{"compound": "Cs2PuO2Cl4", "space_group": "C2/m", "method": "r2SCAN+rVV10", "effective density of states for holes at room temperature [cm^-3]": 8.7e+19, "separation of the two highest valence bands in the VBM spin channel [eV]": 0.38, "splitting between the highest spin-up and highest spin-down valence states [eV]": 0.45}
{"compound": "Au5CuSc6", "space_group": "Cmmm", "method": "DFT-r2SCAN", "hyperbolic window width [eV]": 0.00, "mean imaginary part of the interband dielectric function from 800 to 2500 nm": 22}